[r2SCAN+rVV10] ZnMe2 adsorbed on fluorinated α-Al2O3(0001), with 15.3 bridging F per nm², coverage 0.73 per nm², intact: shortest nonbonded distance from adsorbate Zn to surface F = 3.23 Å